* La2ScGaO6 (P4/mmm): MACE-MPA-0 (machine-learned potential) (remark: without LO-TO splitting) highest zone-center phonon frequency 711 cm-1